[r2SCAN+rVV10] a free-standing (111) film of 10 cation layers cut from polar orthorhombic (Pca21) Hf0.5Zr0.5O2, polar axis c, Hf and Zr in alternate planes, with 1 × (F⁻ added on the positive face and O replaced by F on the negative face) per 45 Å² cell (remark: not checked against measurements): mid-film polar off-centering as a proportion of bulk, measured along the bulk off-centering direction = 104 %, magnitude of the in-plane cation–anion polar displacement at the film center = 0.242 Å, polar displacement Δz (cation minus anion) in the central layers of the slab, toward the positive surface = 0.177 Å
[r2SCAN+rVV10] unsupported 8-cation-layer (101) slab cleaved from ferroelectric o-ZrO2 (Pca21), polar axis ∥ c, double-sided H2O adsorption at 1 per 37 Å² per face (remark: not checked against measurements; it may have no barrier to the lower form; only metastable): mid-film polar off-centering as a proportion of bulk, measured along the bulk off-centering direction = 51 %, magnitude of the in-plane cation–anion polar displacement at the film center = 0.158 Å, polar displacement Δz (cation minus anion) in the central layers of the slab, toward the positive surface = 0.059 Å